DFT results

| compound | symmetry | system | theory | remark | result | lab value |
|---|---|---|---|---|---|---|
| CoPd3Se2Te2 | P3m1 | biaxial ε∥ = +1.2%, (0001) plane | PBE | - | cell parameter a 4.024 Å; unit cell dimension c 11.18 Å; density 8.380 g/cm³; ⟨dNN⟩ 2.662 Å; distance from selenium to the closest atom in its first coordination shell 2.562 Å; longest Se bond length in the first coordination shell 2.809 Å | - |
| Pb2SeTe3Zn2 | Pmmm | - | r2SCAN | - | V/N 28 Å^3/atom | - |
| Hg2S2Se3Zn3 | R3m | - | HSEsol | - | calculated smallest direct gap 0.688 eV | - |
| FeB-type SiTi | - | biaxial ε∥ = +3%, (100) plane | MACE-MPA-0 (machine-learned potential) | - | V/N 15 Å^3/atom | - |
| AgLuS2 | R-3m | constrained to the KLuS2 lattice | PBEsol | without LO-TO splitting | maximum zone-center phonon frequency (no LO-TO splitting) 238 cm⁻¹ | - |
| MoSe8W3 | Pmm2 | uniaxially strained by +3.6% along [010] | HSE06@PBE | - | calculated smallest direct gap 1.537 eV | - |
| ScSe | Fm-3m | on the lattice of YSe | PBE | - | electronic density of states near the Fermi level (within about 0.2 eV) 0.838 states/eV per atom; ⟨vF⟩ 5.069 10⁵ m/s; Hill shear modulus 23.67 GPa; E_VRH 59.00 GPa; elastic constant C11 86.83 GPa; elastic constant C12 14.72 GPa | - |
| Ge3N8Si3 | C2 | biaxial ε∥ = +2.4%, (010) plane | PBE+D3(BJ) | doubtful | reciprocal of the direction-averaged inverse hole effective mass 1.429 m_0 | - |
| MoS8TiW2 | P3m1 | +3% [11-20] uniaxial strain, lateral dimensions fixed | PBE+D3(BJ) | doubtful | electronic density of states near the Fermi level (within about 0.4 eV) 0.138 states/eV per atom | - |
| C15 HfZn2 | Fd-3m | - | PBE | - | electronic density of states near the Fermi level (within about 0.2 eV) 1.110 states/eV per atom | - |
| Bi6Te5Se | P3m1 | - | PBE+D3 | doubtful: the gap is so narrow that the bands may be crossed or inverted | calculated energy gap 0.1 eV | - |
| Ge2PbSi | Pmm2 | uniaxially strained by -0.8% along [100] | PBEsol | - | electronic density of states near the Fermi level (within about 0.2 eV) 0.080 states/eV per atom; E_strained − E_unstrained 0.479 meV per atom; uniaxial tensile stress (negative in compression) -0.680 GPa | - |
| AsB | P-6m2 | - | LDA | - | calculated energy gap 0.5 eV | AsB (zincblende, F-43m): band gap 1.82 eV |
| Ce2CuS4 | I4/mmm | constrained to the Gd2CuS4 lattice | PBEsol | - | ⟨dNN⟩ 2.470 Å; average nearest-neighbor distance at the 9-coordinate Ce site 2.994 Å | - |
| KLaO6Ru2 | Amm2 | biaxial ε∥ = +1.5%, (001) plane | rev-vdW-DF2 | - | E_strained − E_unstrained 6.026 meV per atom; ⟨σ∥⟩ (tension positive) 5.016 GPa | - |
| As2Nb | I4/mmm | - | PET-OMat-S (machine-learned potential) | doubtful: it includes the strain energy of another functional's geometry | E_form -0.4 eV per atom | - |
| Al2RhRu | P4/mmm | uniaxially strained by -1% along [110] | PBE | - | calculated energy gap 0.0 eV | - |
| CdH2O2 | P-3m1 | ε_biax = -2.4% in the (0001) plane, all other strains zero | HSE06@PBE | - | calculated smallest direct gap 3.764 eV | - |
| SrCaNi4As4 | C2/m | - | PBE | - | V/N 18 Å^3/atom | - |
| Au2AgBi | P-6m2 | - | PBEsol | - | V/N 22 Å^3/atom | - |
| GeSSb2Te3 | - | freestanding sheet, +0.8% uniaxial strain along the shortest lattice vector | HSE06 | doubtful | CBM depth below vacuum 4.2 eV | - |
| BaCu4Eu2Si16 | I4/mmm | - | PBE+U | - | cell parameter a 6.094 Å; unit cell dimension c 22.28 Å | - |
| NiSb | P63/mmc | started as wurtzite | PET-OMat-S (machine-learned potential) | - | E_form 0.0 eV per atom | NiSb (NiAs type, P63/mmc): formation enthalpy -66.2 kJ/mol (298 K) |
| 24R-CSi | - | - | r2SCAN | - | E_form -0.4 eV per atom | CSi (cubic, F-43m): formation enthalpy -65 kJ/mol |